DFT results

According to r2SCAN+rVV10, the reaction Ga(CH3)2* + F* + CH4(g) → Ga(CH3)3* + HF(g) at a top Ga atom (originally bonded to 3 N and 3 F) on GaN(0001), with three F for every four top Ga atoms (1.40 nm² cell) (remark: not checked against measurements; a state may be metastable; the polar slab has an unscreened field) has a ΔE_rxn for the ligand-uptake step of 1.86 eV. At the HSE06 ΔSCF on r2SCAN+rVV10 geometries level, a Si atom (in SiH3; bonded to 3 H, and to O of the surface; one of 2 alike) of reacted Si2H6 (split into H3OSi (with O from the slab, with no bond to the surface) and SiH3 (on O)) on clean a-InGaZnO4 slab (coverage 0.86 per nm²) (remark: its lab check passed, but had no case like this; one small patch, and a learned potential made the glass; other products may be lower) shows a Si 2p3/2 BE (vs. E_vac of the adsorbate-free surface, one-point calibration to experiment) of 107.10 eV. According to RPBE-D3//r2SCAN+rVV10, 2,2,6,6-tetramethyl-3,5-heptanedione (enol) adsorbed on β-Si3N4(0001) with 6.0 F and 6.0 NH per nm² (coverage 0.67 per nm², intact) (remark: not checked against measurements) has an adsorption energy (negative if bound) of -0.64 eV. At the DFT-r2SCAN level, indium phosphide (InP) (F-43m) (under a constant hydrostatic pressure of 4 GPa, in tension along [111], other stresses relaxed, stress and strain counted from the hydrostatic state) shows a H(ε = 1%) − H(ε = 0) in tension of 0.9 meV per atom, a H(ε = 2.5%) − H(ε = 0) in tension of 5.7 meV per atom, a H(ε = 5%) − H(ε = 0) in tension of 22.5 meV per atom, a H(ε = 7.5%) − H(ε = 0) in tension of 50.2 meV per atom, a H(ε = 10%) − H(ε = 0) in tension of 88.0 meV per atom and a H(ε = 12.5%) − H(ε = 0) in tension of 134.7 meV per atom. According to DFT-HSE06, a Zn_i center in ordered In0.75Al0.25As (P-43m) (an ordered alloy) has a closest zinc–arsenic distance, charge state +2 of 2.55 Å. At the DLPNO-CCSD(T)/CBS//B3LYP-D4 plus ωB97M-V/SMD solvation level, the aqueous reaction H2O2 + SiH4 → H2O + SiH3(OH) (undissociated molecules at 1 mol/L in pure water, no explicit solvent) (remark: checked against only a few measurements) shows a reaction Gibbs energy ΔrG at 25 °C of -425.0 kJ mol⁻¹. According to r2SCAN+rVV10, polar orthorhombic (Pca21) Hf0.5Zr0.5O2 with La on 6.25% of the cation sites and compensating vacancies on 1.56% of the O sites ((001) film at +2% biaxial strain, one quasi-random Hf15Zr15La2O63 cell) has a volume per cation site of 35.14 Å3, a mean polar displacement of the anions from their fluorite sites of 0.252 Å and an average in-plane stress (positive = tensile, negative = compressive) of 7.5 GPa. At the DFT-HSE06 level, interstitial F in amorphous Ga-Zn oxide (Ga:Zn = 1:1) (at a site where it rests at charge -1 as a fluoride ion, with F bonded to Ga at 1.88 Å, Zn at 2.15 Å, Fermi level at the conduction band minimum, against ½F2) (remark: a learned potential made the glass; not checked against measurements; one site in one model) shows a formation energy in charge state -1 of -3.83 eV. According to HSE06 on r2SCAN+rVV10 geometries, non-polar orthorhombic Hf0.5Zr0.5O2 (space group Pbcn) co-doped with 3.12 cat.% La and 3.12 cat.% Ta (stress-free, one quasi-random Hf15Zr15LaTaO64 cell) (remark: not checked against measurements) has a ΔE vs. Pca2_1 of 10.0 meV per formula unit. At the ωB97M-V//r2SCAN+rVV10 level, the reaction Hf* + F* + Ga(NMe2)3(g) → Hf(NMe2)* + GaF(NMe2)2(g) at a top Hf atom (originally bonded to already come out onto the surface, 6.3 Å from its site, and has 6 F) on fluorinated monoclinic HfO2(-111), with 18.3 F per nm² (in a rebuilt form of the surface, 1.31 nm² cell) (remark: not checked against measurements; the surface has many rebuilt forms, and lower ones may exist; the surface is metastable, as it has a lower form) shows a ΔE_rxn for the ligand-uptake step of 0.24 eV. According to DFT-PBEsol, pseudomorphic titanium on magnesium (0001) (remark: the same calculation in r2SCAN+rVV10 missed its lab check on wetting) has an energy change per atom on transferring metal from its unstrained bulk to monolayer 1 (negative when it wets) of 1.27 eV, a film growth energy per atom for monolayer 2, referenced to the relaxed bulk metal of -0.20 eV, a surface energy change Δγ at 1 ML, with the film metal referenced to its bulk of 2.34 J/m^2, an Eb(1 ML) = (E_slab + N E_atom − EML/slab)/N of 4.55 eV and a first-monolayer subsurface energy relative to the surface overlayer, per atom (negative if burial is favoured) of -0.57 eV. At the rev-vdW-DF2 level, the reaction Ir(Cp)* → Ir* + (Cp)* on Ir(111) (remark: this method puts whole depositions too far uphill) shows a reaction energy E_rxn, non-interacting separate adsorbates of 0.58 eV. At the DFT-HSE06 level, interstitial H near the interface of pseudomorphic Si on Si0.75Ge0.25(001) (1.3 Å into the Si from interface 1, bonded to 2 Si at charge +1, bonded to 1 Si at charge -1) (remark: one site in one model; a metastable level; this method missed its lab check) shows an Et − Ev (0/-1), Si of 0.63 eV and a (0/-1) charge transition level below the CBM of Si of 0.35 eV. At the DD-r2SCAN level, Al on Ga's site next to interstitial O in β-Ga2O3 (C2/m) (in its lowest form at each charge) (remark: not checked against measurements) shows a relaxation volume of the defect with charge 0 of 4.9 Å3, a dE_f/dε for biaxial strain in the (001) plane, tension positive, q = 0 of -96 meV/% and a strain coefficient of the formation energy for uniaxial stress along [100], tension positive, charge state q = 0 of 17 meV/%. According to PBE0-D3(BJ)//ωB97X-D3(BJ), the gas-phase dissociative ionization e⁻ + CH2FCl → CH2Cl + F⁺ + 2 e⁻ has a thermochemical threshold Eth(0 K) of 21.99 eV. According to harmonic transition-state theory on optB88-vdW//rev-vdW-DF2, the Langmuir–Hinshelwood step RhCl(CO)2(a) + Al(a) → Rh(CO)2(a) + AlCl(a) on the Al/Rh-terminated (110) face of RhAl (remark: the same calculation in rev-vdW-DF2 missed its lab check on barriers; close to its periodic image, so may depend on the cell's size) has a log10(kf/s⁻¹) at 200 °C, per site at unit coverages of 10.8, a log10(kf/s⁻¹) at 300 °C, per site at unit coverages of 11.3, a log10(kf/s⁻¹) at 400 °C, per site at unit coverages of 11.6 and a base-10 logarithm of the per-site reverse rate constant in s⁻¹ at 300 °C and unit coverages of -3.1.